Computed values

HSE06 gives Cd2HgZn2S5 (space group Cm) an energy of mixing from Hg3Zn2S5 and Cd3Zn2S5 in the Cm structure of 0.145 meV/atom.